Simulation summary

1. SiGeN2O (P21), F substituting for O, 25% F: PBEsol net spin moment of the cell 1 μB
2. AlGaN₂ (No. 160), Pb-for-Ga substitution, 1 in 7: PBE net spin moment of the cell 0.926 μB, largest spin moment on one atom 0.171 μB
3. Al₄GaInN₆ (No. 8), C-for-N substitution (site 1 of 6), 1 in 24: LDA net spin moment of the cell 1 μB, largest spin moment on one atom 0.510 μB
4. wurtzite AlN, neutral H interstitial defect, 36-atom cell: mBJ net spin moment of the cell 1 μB, largest spin moment on one atom 0.376 μB
5. alpha-Si3N4 (P31c), neutral N vacancy (site 4 of 4), 28-atom cell: AM05 net spin moment of the cell 1 μB, largest spin moment on one atom 0.107 μB
6. Ge₃Si (No. 156), neutral vacant Ge site (site 2 of 9), 48-atom cell: PBE (remark: doubtful) net spin moment of the cell 0.214 μB, largest spin moment on one atom 0.131 μB
7. 2H-MoS₂, neutral vacant Mo site, 24-atom cell: LDA (remark: doubtful: the moment doesn't fit the electron count, so bands are partly filled on this k-mesh) net spin moment of the cell 1.619 μB, largest spin moment on one atom 0.179 μB
8. rutile-type SiO₂, P-for-O substitution, 1 in 16: PBE net spin moment of the cell 1 μB, largest spin moment on one atom 0.344 μB
9. CoLiF₄ (No. 14), neutral vacant Li site, 36-atom cell: r²SCAN+rVV10 (remark: not the ground state) net spin moment of the cell 15 μB, largest spin moment on one atom 2.974 μB
10. RbCsI₂ (No. 123), neutral vacant I site, 32-atom cell: PBEsol (remark: doubtful: the moment doesn't fit the electron count, so bands are partly filled on this k-mesh) net spin moment of the cell 0.756 μB, largest spin moment on one atom 0.006 μB
11. NbTaLi₂O₆ (No. 146), Ti-for-Nb substitution, 1 in 4: PBEsol net spin moment of the cell 0.999 μB, largest spin moment on one atom 0.101 μB
12. TiSn2S5Se (P3m1), As substituting for S (site 2 of 5), 1 in 20: PBE+D3(BJ) (remark: doubtful: the moment doesn't fit the electron count, so bands are partly filled on this k-mesh) net spin moment of the cell 0.763 μB, largest spin moment on one atom 0.207 μB